Simulation summary

At the PBEsol level, the (110) surface plane of Hf3TiIn intermetallic (Cmcm) (thickness t = 8.1 Å) shows a DOS near EF (about ±0.2 eV) of 1.415 states/eV per atom.

According to rev-vdW-DF2, the (100) surface plane of Ta6Nb5 intermetallic (C2/m) (thickness t = 17.6 Å) has a DOS near EF (about ±0.2 eV) of 1.301 states/eV per atom.

According to BEEF-vdW, a (0001)-oriented slab of RuIr2Co2 intermetallic (around 10 Å in thickness, indices relative to the ordered structure's axes) has a DOS near EF (about ±0.2 eV) of 1.534 states/eV per atom, a spin polarization near the Fermi level of -16.59 % and a max. atomic spin moment ms of 1.609 μ_B.

At the PBEsol level, the (11-20) surface plane of magnesium scandium nitride MgSc2N (P6_3/mmc) (thickness t = 6.4 Å) shows a DOS near EF (about ±0.2 eV) of 1.002 states/eV per atom.

According to PBEsol, the (110) surface plane of SrMg2Y intermetallic (P4/mmm) (thickness t = 8.4 Å) has a DOS near EF (about ±0.2 eV) of 1.468 states/eV per atom.

According to HSE06, the (100) surface plane of Sc2Ru3Al intermetallic (Cmmm) (thickness t = 10.8 Å) has a DOS near EF (about ±0.2 eV) of 0.519 states/eV per atom.

At the vdW-DF3-opt2 level, the (11-20) surface of Sc2HfIr2 (P-3m1) (6.7 Å film) shows a DOS near EF (about ±0.2 eV) of 0.897 states/eV per atom.

At the r²SCAN level, the (110) surface plane of manganese cobalt boride MnCo3B2 (Fmm2) (thickness t = 5.4 Å) shows a DOS near EF (about ±0.2 eV) of 0.531 states/eV per atom, a spin polarization near the Fermi level of -26.43 % and a max. atomic spin moment ms of 3.561 μ_B.

According to r²SCAN, the (010) surface plane of W3Mo2Ni intermetallic (Amm2) (thickness t = 8.1 Å) has a DOS near EF (about ±0.2 eV) of 0.820 states/eV per atom.

At the PBEsol level, Li2CdSb (Fm-3m) shows a DOS near EF (about ±0.2 eV) of 0.268 states/eV per atom.

At the r2SCAN+SOC level, the (111) surface plane of yttrium aluminum nitride Y6Al2N (Fm-3m) (thickness t = 11.0 Å) shows a DOS near EF (about ±0.2 eV) of 1.008 states/eV per atom.

According to r²SCAN, the (11-20) surface of Sn2AsTe (R3m) (4.1 Å film) has a DOS near EF (about ±0.2 eV) of 0.284 states/eV per atom.

According to HISS, the (110) surface plane of NbPdGa intermetallic (I4mm) (thickness t = 12.3 Å) has a DOS near EF (about ±0.2 eV) of 0.431 states/eV per atom.

According to HSE06, the (010) surface plane of Pd3Au2Al intermetallic (Cmmm) (thickness t = 12.4 Å) has a DOS near EF (about ±0.2 eV) of 0.216 states/eV per atom.

According to r²SCAN, a (10-10)-oriented slab of TiCu2 intermetallic (around 7 Å in thickness) has a DOS near EF (about ±0.2 eV) of 0.950 states/eV per atom.

At the HSE12s level, the (10-10) surface plane of SrZn2 intermetallic (P6_3/mmc) (thickness t = 5.0 Å) (remark: doubtful) shows a DOS near EF (about ±0.2 eV) of 0.437 states/eV per atom.